Calculations on H-passivated Ge(111) (one H per top Ge atom) in which 4.8 H/nm² have been swapped for F (A = 1.25 nm² per surface cell) with r2SCAN+rVV10 (remark: this method missed its lab check on level shifts) yield a surface-modification-induced change in vacuum level relative to the electrostatic potential at the slab center of 1.86 eV.